Formula, Symmetry, Case, Functional, Calculated minimum vertical band gap [eV]
CaPbZr2O6, "Amm2, no. 38", under 8 GPa, HSE06@PBE, 4.182
LiAlW2O8, "P2, no. 3", "(100) biaxial strain, ε = -0.75%", HSE06@PBE, 5.005